First-principles data

Q: What does DFT (LDA) give for CuCrTe$_{4}$ (P2/m) (+3% biaxial strain in the (100) plane, other dimensions held)?
A: The net magnetization is 0.45 Bohr magnetons per atom.

Q: What does DFT (PBEsol) give for Co$_{2}$Rh$_{3}$ (I4/mmm)?
A: The net magnetization is 0.70 Bohr magnetons per atom.

Q: What does mBJ give for OsRbF$_{6}$ (R$\bar{3}$m)?
A: The net magnetization is 0.38 Bohr magnetons per atom.

Task: estimate the r2SCAN+rVV10 result for LiFeF4 (Cmmm) (-0.8% uniaxial strain along [100]).
Answer: net magnetization 0.00 Bohr magnetons per atom